| Crystal | Symmetry | Case | Method | Remark | Result | experiment |
|---|---|---|---|---|---|---|
| Cd4 Se1 Te3 | P3m1 | ε_biax = +2% in the (0001) plane, all other strains zero | r2SCAN meta-GGA | - | nearest-neighbor distance averaged over all atoms 2.804 angstrom; minimum first-shell coordination distance d_min of Se 2.686 angstrom; largest Se–ligand distance in the first coordination shell 2.781 angstrom | - |
| Co2 Nb1 | P-3m1 | - | DFT (PBE) | - | formation energy per atom 0.25 eV/atom | Co2 Nb1 (Fd-3m): formation enthalpy = -13.7 kcal/mol (298 K) |
| Cl1 I2 Pb1 Tl1 | P4/mmm | at 3 GPa | DFT (PBEsol) | - | unit cell dimension a 5.994 angstrom; cell parameter along the c axis 5.281 angstrom; ρ_calc 6.133 g/cm3; nearest-neighbor distance averaged over all atoms 3.054 angstrom; minimum first-shell coordination distance d_min of Pb 2.641 angstrom; largest Pb–ligand distance in the first coordination shell 2.641 angstrom | - |
| HgCdSeTe | R3m | - | MACE-MPA-0 (machine-learned potential) | - | volume per atom 33.6 Å³/atom | - |
| Mg4 S1 Se1 Te2 | Cm | - | DFT (PBEsol) | - | volume per atom 28.5 Å³/atom | - |
| F14 Li2 Mn1 Zr2 | C2/m | - | PBE+U | - | formation energy per atom -3.42 eV/atom | - |
| WHf2SiO8 | P3m1 | - | LAK | - | electronic density of states near the Fermi level (within about 0.4 eV) 0.399 states/eV per atom | - |
| Nb1 S4 W1 | P-6m2 | strained +2.25% in shear between [1-100] and [11-20] | DFT (PBE) | - | electronic density of states near the Fermi level (within about 0.2 eV) 0.419 states/eV per atom | - |
| PbBrI | - | sheet | HSE06@PBE | doubtful | electron affinity (EA) 3.77 eV | - |
| C7 Ge1 Si4 | P-6 | strained +0.75% in shear between [11-20] and [1-100] | PBE+D3 | doubtful: the gap is so narrow that the bands may be inverted | harmonic mean of the directional hole effective masses 0.122 m₀ | - |
| In2TeSe | P-6m2 | +4.5% biaxial strain in the (0001) plane, other dimensions held | PBEsol+D3 | - | calculated VBM–CBM gap 0.00 eV | - |
| Al | I41/amd | - | TPSS | - | electronic density of states near the Fermi level (within about 0.2 eV) 0.483 states/eV per atom; mean Fermi velocity ⟨vF⟩ 14.25 10⁵ m/s | - |
| YScAl2O6 | I-42m | - | r2SCAN meta-GGA | - | volume per atom 9.7 Å³/atom | - |
| Ga8 Ge1 O16 Sn1 | P-1 | -3% isotropic strain within the (010) plane | DFT (PBEsol) | - | calculated VBM–CBM gap 2.41 eV | - |
| Cu2 O4 Si1 | I-42m | - | DFT-LDA | - | unit cell dimension a 5.083 angstrom; cell parameter along the c axis 5.776 angstrom; ρ_calc 4.877 g/cm3; nearest-neighbor distance averaged over all atoms 1.721 angstrom | - |
| AgCrS2 | P-3m1 | on the lattice of NaCrS2 | DFT (PBEsol) | - | magnetic moment 0.75 μB/atom | - |